First-principles data

Calculations on K₂C₄N₄IBr (No. 12) with DFT-LDA (remark: doubtful: it includes the strain energy of another functional's geometry) yield a KC₂N₂I–KC₂N₂Br mixing energy (C2/m endmembers as reference) of 1.056 meV atom⁻¹.